Calculated properties

Formula, System, Theory, Remark, "net GPC (Mo, 100 °C) [atoms/nm²]"
"MoBr4 + CH3CH2I + H2 thermal ALD of Mo on an Mo(110) substrate, reactants dosed in the order listed", "doses: 10 Pa for 2 s then 100 Pa for 10 s then 100 Pa for 10 s, with 5 s purges", a mean-field microkinetic model on optB88-vdW//rev-vdW-DF2 (worse than guessing on published processes), "this model missed its lab check; no growth of Mo, with solid MoBr2 favoured; that may be false, as this functional puts deposition too far uphill", 0.00